## Cs2SiF6 (Fm-3m), neutral Cu interstitial, 36-atom cell
r2SCAN results
total spin magnetic moment of the cell: 1 μ_B
maximum atom-resolved spin moment: 0.333 μ_B

## Ga3Al3P5As (Pmm2), Si substituting for P (site 1 of 3), 1 in 10
HSE06+D3(BJ) results
remark: doubtful
total spin magnetic moment of the cell: 0.000 μ_B
maximum atom-resolved spin moment: 0.000 μ_B

## hexagonal BN (boron nitride) (P6̄m2, no. 187), N-site O (site 2 of 2), sublattice concentration 1/18
rev-vdW-DF2 results
total spin magnetic moment of the cell: 0.978 μ_B
maximum atom-resolved spin moment: 0.060 μ_B

## 24R-SiC (R3m), As substituting for C (site 3 of 8), 12.5% As
r2SCAN results
remark: doubtful
total spin magnetic moment of the cell: 0.160 μ_B
maximum atom-resolved spin moment: 0.023 μ_B

## monoclinic Zr₂TiGeO₈ (Cm, no. 8), O-site N (site 6 of 8), doped with 12.5% nitrogen
revPBE results
total spin magnetic moment of the cell: 1 μ_B
maximum atom-resolved spin moment: 0.650 μ_B

## zinc blende gallium monoarsenide, Ga-site Fe, sublattice concentration 1/16
PBE+U results
total spin magnetic moment of the cell: 5.002 μ_B
maximum atom-resolved spin moment: 3.695 μ_B

## orthorhombic K₂SbNbO₆ (Pmm2, no. 25), neutral Sb vacancy, supercell of 40 atoms
r²SCAN+rVV10 results
total spin magnetic moment of the cell: 5 μ_B
maximum atom-resolved spin moment: 0.726 μ_B

## MgCr2O4 (I41/amd), Ag substituting for Mg, 1 in 4
PBEsol+U results
remark: doubtful
total spin magnetic moment of the cell: 0.004 μ_B
maximum atom-resolved spin moment: 2.737 μ_B

## low cristobalite (silicon(IV) oxide), neutral Si vacancy, supercell of 24 atoms
PBEsol results
total spin magnetic moment of the cell: 4 μ_B
maximum atom-resolved spin moment: 0.768 μ_B

## rhombohedral InF₃ (indium trifluoride) (R3̄c, no. 167), In-site Sn, doped with 12.5% tin
r²SCAN+D3(BJ)-ATM results
remark: doubtful
total spin magnetic moment of the cell: 0.481 μ_B
maximum atom-resolved spin moment: 0.072 μ_B

## Bi2Ti4O11 (C2/m), Pb substituting for Bi, 1 in 4
PBE results
remark: doubtful
total spin magnetic moment of the cell: 0.334 μ_B
maximum atom-resolved spin moment: 0.046 μ_B

## orthorhombic HfTiO₄ (hafnium titanate) (P2₁2₁2, no. 18), O-site F (next to 2 Hf and 1 Ti), doped with 12.5% fluorine
mBJ results
total spin magnetic moment of the cell: 1 μ_B
maximum atom-resolved spin moment: 0.776 μ_B